compound, symmetry, case, method, net spin magnetization summed over all Al sites [electrons], net spin magnetization summed over all N sites [electrons]
wurtzite aluminum nitride, P6_3mc, "N-on-Al antisite defect, -2 charge state, spin-1, near-Cs symmetry", DD-PBE0 on HSE06 geometries, 0.13, 1.87